Simulation summary

With PBE, we obtain for a Co-on-Pd substitution in Pt5PdSi3 [No. 5] (substitution level 1/4) a substitution energy E_sub of 0.47 eV. With GLLB-SC, we obtain for MgCd3Se2Te2 (11-20) [No. 156] (9.0 Å thick) a theoretical smallest direct gap of 2.859 eV. With r²SCAN+rVV10, we obtain for Ga substituting for Al in RuCuAl4 [I422] (1 in 16) a density of states within about 0.4 eV of the Fermi energy of 0.457 states/eV per atom. With PBE, we obtain for α-Sn [Fd-3m] (remark: doubtful) a density of states within about 0.2 eV of the Fermi energy of 0.088 states/eV per atom.